Simulation summary

Task: estimate the r2SCAN+rVV10//rev-vdW-DF2 result for the reaction Mo(C6H6)2* → Mo(C6H6)* + C6H6* on Mo(321) (remark: this method puts whole depositions too far uphill).
Answer: energy change of the surface reaction, each species adsorbed on its own -1.30 eV

Task: estimate the r2SCAN+rVV10 result for the reaction Ru(tmm)(CO)3 → Ru(tmm)(CO)2* + CO* (Ru(tmm)(CO)3 = tricarbonyl(trimethylenemethane)ruthenium) at a full inhibitor layer of pivalic acid (bound by tBuCOOH → C5H9O2* + ½ H2; 3.8 per nm²), less one molecule per cell, on clean (0001) facet of Ru (cell footprint 1.57 nm²) (remark: not checked against measurements; the inhibitors move aside, over an unknown barrier).
Answer: reaction energy to the adsorbed products, relative to the separated reactants -3.04 eV